Computed values

Within DFT-r2SCAN, the Hf3UC4(201) surface in #47 is found to have a r2SCAN E_ads(NH3, molecular) of -0.87 eV.

Within DFT-r2SCAN, the (100) surface of Hf3TaC4 in Pm-3m is found to have a r2SCAN E_ads(NH3, molecular) of -0.85 eV.

Within DFT-r2SCAN, the Sc2AsS(10-14) surface in #166 is found to have a r2SCAN E_ads(NH3, molecular) of -0.94 eV.

the Mo6Se7(10-11) surface in #146 was studied in DFT-r2SCAN, where its r2SCAN E_ads(NH3, molecular) equals -1.41 eV.